DFT results

Crystal & Space group & Functional & Remark & ΔE$_{rxn}$ for decomposition yielding solid iodine [eV per I atom] \\
\hline
Cd$_{2}$SeI$_{2}$ & I$\bar{4}$m2 & r2SCAN+D4 & the crystal is unstable & 1.05 \\